DFT results

* orthorhombic AlOTi₃ (Cmcm, orthorhombic): WC near-Fermi-level density of states (DOS, window half-width ≈ 0.2 eV) 0.599 states/eV per atom
* Ba5Nb4O15 (P-3m1), Re substituting for Nb (6-fold site), 1 in 4: MACE-MPA-0 (machine-learned potential) ΔE_sub 4.2 eV